DFT results

With r²SCAN, we obtain for Sb4PI (space group P4mm) (remark: doubtful: it includes the strain energy of another functional's geometry) a ΔH_f of 0.20 eV per atom.
Calculations on ordered Hf0.5Zr0.5O2 (space group R-3m) (at 1.5 gigapascals) with r²SCAN yield a cell volume per atom of 10.8 Å³/atom.